DFT results

At the DFT-PBEsol level, Mg$_4$La$_2$PtAg in Amm2 shows a cell volume per atom of 23.6 Å³ per atom.
According to BEEF-vdW, CrNi2Al3 in P4/mmm (+2% biaxial strain in the (001) plane, other dimensions held) (remark: not the ground state) has an electronic density of states near the Fermi level (within about 0.4 eV) of 0.594 states/eV per atom and a maximum spin magnetic moment on a single atom of 2.287 μB.
According to DFT (LDA), Sr$_2$Cu$_2$CoO$_2$Se$_2$ in I4/mmm has a net magnetic moment μ of 0.23 μB/atom.
At the BEEF-vdW level, CrGeAl$_2$ in I4/mmm (at 20 GPa) shows an electronic density of states near the Fermi level (within about 0.4 eV) of 0.568 states/eV per atom and a maximum spin magnetic moment on a single atom of 1.529 μB.
At the DFT-r2SCAN level, anti-La2O3-type magnesium nitride (+1.5% biaxial strain in the (11-20) plane) shows a cell volume per atom of 11.7 Å³ per atom.
According to DFT-PBEsol, Ti$_4$Mo$_3$ in Cm (at 5 GPa) has a cell volume per atom of 15.3 Å³ per atom.
According to r2SCAN+rVV10, ordered Ca$_{0.5}$Sr$_{0.5}$S$_{0.5}$Te$_{0.5}$ in R3m has an E$_{form}$ of -2.21 eV/atom.
According to DFT-HSE06, TiAsO$_4$F in C2/m has a cell volume per atom of 13.8 Å³ per atom.
According to PET-OMat-S (machine-learned potential), Sr$_2$Pt$_3$Sb$_4$ in P$\bar{4}$m2 has a lowest optical phonon frequency at Γ (imaginary shown as negative) of -55.11 cm-1.
According to DFT-HSE06, TiSCl in C2/m has a theoretical bandgap of 0.00 eV.
At the MACE-MPA-0 (machine-learned potential) level, Na$_2$TaBiS$_6$ in R$\bar{3}$ shows a B$_0$ of 34 GPa.
According to AFQMC, CClP in I4mm has a cohesive energy of 3.426 eV/atom.